DFT results

crystal & symmetry & functional & enthalpy of formation [eV/atom] \\
\hline
scandium vanadium ruthenium silicide Sc$_{2}$VRu$_{5}$Si$_{2}$ & P4/mbm & DFT-r2SCAN & -0.70 \\
Sr-Ca-Ag-Ga compound SrCaAgGa & F-43m & DFT-r2SCAN & -0.32 \\